Simulation summary

1. bare α-Al2O3(0001), reaction AlMe3 → AlMe2* + Me* (dissociative adsorption), 1.37 nm² surface cell: r²SCAN+rVV10 (remark: the path is probably at a poor site) theoretical E_gap (thin slab, incl. surface states, products adsorbed) 4.56 eV
2. gas-phase dissociation InMe3(C2H4) → InMe2(C2H4) + CH3: PBE0-D3(BJ)//ωB97X-D3(BJ) (remark: not checked against measurements) BDE(0 K) 2.48 eV
3. bare Ru(0001), reaction benzaldehyde → C7H5O* + H* (by C-H scission), 1.01 nm² cell: r²SCAN+rVV10 (remark: this method missed its lab check on barriers) activation barrier relative to the adsorbed state 0.44 eV, apparent barrier (transition state vs. separated reactants) -3.41 eV
4. IrF5···CH3F product complex formed by gas-phase abstraction from IrF6 by CH3, S = 1: r²SCAN-D4//ωB97X-D3(BJ) (remark: not checked against measurements; strong spin-orbit coupling is left out) enthalpy relative to the separated reactants at 298 K -173.9 kJ mol⁻¹
5. one Bi atom on a free-standing 1H-WS2 monolayer with a top-bottom S vacancy pair at the closest possible separation, as adsorbed: r²SCAN+rVV10 (remark: this method missed its lab check) distance of the atom from the monolayer mid-plane 2.34 Å
6. clean Ge(100)-p(2×2) surface with asymmetric dimers, C atom (bonded to H, N and C; one of 2 alike) of intact adsorbed pyridine, coverage 0.78 × 10¹⁴ cm⁻²: PBEsol ΔSCF on r²SCAN+rVV10 geometries (remark: not checked against measurements; less sure, as electrons probably drifted into a level that the hole pulls down) core-level C 1s binding-energy shift (relative to C bonded to H, N and C in gaseous pyridine) -0.89 eV
7. amorphous HfO2 with 6.7 OH per nm², reaction O-H* + HfCp2Cl2 → O-Hf(C5H5)2Cl* + HCl (HfCp2Cl2 = dichlorobis(cyclopentadienyl)hafnium) at a full inhibitor layer of aniline (bound by aniline + OH* → C6H6N* + H2O; 4.2 per nm²), less one molecule per cell,, 1.19 nm² cell: ωB97M-V//r²SCAN+rVV10 (remark: not checked against measurements; from a constrained structure, not a true saddle; one patch of a glass that a learned potential made) apparent barrier (transition state vs. separated reactants) 0.71 eV, activation barrier relative to the adsorbed state 1.80 eV, shift of the transition-state energy by the inhibitor, inhibited less uninhibited surface, each at its best site 1.32 eV
8. addition reaction Rh(acac)(g) + NH3(g) → RhH(acac)(NH2)(g), acac: acetylacetonate: PBE0-D3(BJ)//ωB97X-D3(BJ) (remark: the same calculation in ωB97M-V missed its lab check on activation energies; a ground state's spin is unsure) 298 K activation enthalpy for the singlet channel measured from the separated-reactant asymptote -12.2 kJ mol⁻¹
9. Cu2O(100) with 5.6 bridging OH per nm² (a model of copper's native oxide), reaction O-H* + HfCl4 → O-HfCl3* + HCl at a full inhibitor layer of aniline (bound by aniline + OH* → C6H6N* + H2O; 4.2 per nm²), less one molecule per cell,, 1.43 nm² cell, gas at 10 Pa: transition-state theory on rev-vdW-DF2//r²SCAN+rVV10 (remark: not checked against measurements; with estimated vibrations) log10 of the net turnover frequency in s⁻¹ at 150 °C, neglecting competing reactions 3.0, log10 of the net turnover frequency in s⁻¹ at 250 °C, neglecting competing reactions 2.4, log10 of the net turnover frequency in s⁻¹ at 350 °C, neglecting competing reactions 2.0
10. free-standing (101) slab of monoclinic (P21/c) ZrO2 with 12 cation layers, zero adsorbate coverage: r²SCAN on r²SCAN+rVV10 geometries (remark: not checked against measurements) specific surface energy (mean of both faces) 1.70 J/m², energy difference E − E_m (m: bulk monoclinic P21/c phase) 367.5 meV per cation, size of the vacuum-level shift from one face to the other 0.01 eV
11. clean AlN (10-10) facet, reaction NH3(g) → NH2* + H* (dissociative adsorption; NH2 goes to the Al atom and H to the N atom) at two bonded surface atoms (bare Al and bare N), surface cell area 1.23 nm²: rev-vdW-DF2//r²SCAN+rVV10 (remark: r2SCAN+rVV10 missed its lab check on barriers) E_a from the adsorbed state 0.76 eV, apparent activation energy (TS relative to the separated reactants) -1.06 eV, reverse activation energy 1.27 eV
12. Al(CH3)2Cl2* + RhCl2* → Al(CH3)Cl2* + Rh(CH3)Cl2* step on the (110) surface of RhAl with mixed Al/Rh termination: harmonic transition-state theory on optB88-vdW//rev-vdW-DF2 (remark: the same calculation in rev-vdW-DF2 missed its lab check on barriers; a lower path, on which other bonds change too, may exist) common logarithm of the rate constant of the forward reaction in s⁻¹ per site, at 200 °C and unit coverages 0.7, common logarithm of the rate constant of the forward reaction in s⁻¹ per site, at 300 °C and unit coverages 2.7, common logarithm of the rate constant of the forward reaction in s⁻¹ per site, at 400 °C and unit coverages 4.1, common logarithm of the rate constant of the back reaction in s⁻¹ per site, at 300 °C and unit coverages 1.8